According to r2SCAN meta-GGA, Tb2NiSb4 in P-4m2 has a V/N of 25 Å^3/atom.